DFT results

Ta2N (P-31m), Rh migration by the vacancy mechanism, on Ta's site, paired with a vacancy of Ta, rich limits set by the pure elements or spontaneous vacancies, ignoring other compounds by RPBE on r2SCAN geometries (remark: the same calculation in r2SCAN missed its lab check; diffusion in real samples may be far faster) => Ea for diffusion, equilibrium cv, Ta-rich 4.95 eV, Ea for diffusion, equilibrium cv, N-rich 3.78 eV
V2AlC (P63/mmc), Rh migration by the vacancy mechanism, on Al's site, paired with a vacancy of Al by RPBE on r2SCAN geometries (remark: the same calculation in r2SCAN missed its lab check; diffusion in real samples may be far faster) => Q with thermal equilibrium vacancies (relative to bulk Al) 3.65 eV
Mo3Al (Pm-3n), vacancy-mediated Re diffusion, Mo sublattice, paired with V_Mo, rich limits at the elemental references or the onset of spontaneous vacancy formation, other compounds not considered by optB86b-vdW on r2SCAN geometries (remark: the same calculation in r2SCAN missed its lab check; an upper bound; diffusion in real samples may be far faster) => Ea for diffusion, equilibrium cv, Mo-rich 6.44 eV, Ea for diffusion, equilibrium cv, Al-rich 6.14 eV
rhodium aluminide (Pm-3m), vacancy-mediated Sn diffusion, starting pair Sn_Rh–V_Rh, lowest pair with Sn at Al's site, elemental or spontaneous-vacancy rich limits, no competing compounds by optB86b-vdW on r2SCAN geometries (remark: the same calculation in r2SCAN missed its lab check; may not be converged with the cell's size; an upper bound; diffusion in real samples may be far faster) => Ea for diffusion, equilibrium cv, Rh-rich 4.60 eV, Ea for diffusion, equilibrium cv, Al-rich 2.87 eV
WC (P-6m2), Ca migration by the vacancy mechanism, on W's site, paired with a vacancy of W, rich limits set by the pure elements or spontaneous vacancies, ignoring other compounds by r2SCAN (remark: this method missed its lab check; may not be converged with the cell's size; diffusion in real samples may be far faster) => Ea for diffusion, equilibrium cv, W-rich 9.38 eV, Ea for diffusion, equilibrium cv, C-rich 8.92 eV
zirconium (P63/mmc), vacancy-mediated Li diffusion, substituting for Zr, as a complex with a vacant Zr site by optB86b-vdW on r2SCAN geometries (remark: the same calculation in r2SCAN missed its lab check on differences between solutes) => activation energy for diffusion including vacancy formation, thermal equilibrium vacancies 2.65 eV, extrinsic diffusion activation energy (fixed vacancy concentration) 0.48 eV
Al3Sc (Pm-3m), K migration by the vacancy mechanism, on Al's site, paired with a vacancy of Al, rich limits set by the pure elements or spontaneous vacancies, ignoring other compounds by RPBE on r2SCAN geometries (remark: the same calculation in r2SCAN missed its lab check; diffusion in real samples may be far faster) => Ea for diffusion, equilibrium cv, Al-rich 2.12 eV, Ea for diffusion, equilibrium cv, Sc-rich 1.54 eV
ZrC (Fm-3m), Si migration by the vacancy mechanism, on C's site, paired with a vacancy of C, rich limits set by the pure elements or spontaneous vacancies, ignoring other compounds by optB86b-vdW on r2SCAN geometries (remark: the same calculation in r2SCAN missed its lab check; diffusion in real samples may be far faster) => Ea for diffusion, equilibrium cv, Zr-rich 2.54 eV, Ea for diffusion, equilibrium cv, C-rich 3.73 eV